free-standing rutile (P42/mnm) SnO2(110) slab with 4 cation layers, 2×1 cell, with 1 × (O replaced by 2 Cl) on each face per 43 Å² cell | r2SCAN+rVV10 (remark: not checked against measurements; the k-mesh can miss a band edge) | mean electron affinity χ of the two faces, referenced to the bulk conduction band minimum: 6.89 eV
a free-standing (001) film of 6 cation layers cut from polar orthorhombic (Pca21) Hf0.5Zr0.5O2, polar axis c, Hf and Zr in alternate planes, at +1.5% biaxial strain, bare, faces named by its polarization as cut | one-shot HSE06 on r2SCAN+rVV10 orbitals and geometries (remark: not checked against measurements; the film left that phase as it relaxed, and what it became depends on the search; the k-mesh can miss a band edge) | electron affinity (positive polarization face): 2.79 eV | electron affinity χ of the negatively poled surface: 2.79 eV
free-standing (10-11) film of 6 cation layers cut from hexagonal (P-3m1) La2O3, indexed on a 3.9 × 3.9 × 6.1 Å cell, 2×1 cell, with 5 H2O taken up on each face per 55 Å² cell | r2SCAN+rVV10 (remark: not checked against measurements; sensitive to the arrangement of H; the k-mesh can miss a band edge) | mean electron affinity χ of the two faces, referenced to the bulk conduction band minimum: 1.50 eV
free-standing (001) slab of tetragonal (P42/nmc) ZrO2 with 4 cation layers, indexed on a 3.6 × 3.6 × 5.2 Å cell, with 2 H2O taken up on each face per 26 Å² cell | one-shot HSE06 on r2SCAN+rVV10 orbitals and geometries (remark: not checked against measurements; it may have no barrier to the lower form; sensitive to the arrangement of H; only metastable; the k-mesh can miss a band edge) | mean electron affinity χ of the two faces, referenced to the bulk conduction band minimum: 0.29 eV
free-standing (110) slab of tetragonal (P42/nmc) HfO2 with 12 cation layers, indexed on a 3.6 × 3.6 × 5.2 Å cell, bare | r2SCAN+rVV10 (remark: not checked against measurements; it may have no barrier to the lower form; only metastable; the k-mesh can miss a band edge) | mean electron affinity χ of the two faces, referenced to the bulk conduction band minimum: 2.79 eV